First-principles data

gas-phase ion-pair formation e⁻ + WCpH → WCp⁺ + H⁻ + e⁻ by CCSD(T)//ωB97X-D3(BJ) (remark: not checked against measurements; a ground state's spin is unsure) → thermochemical threshold energy at 0 K 9.12 eV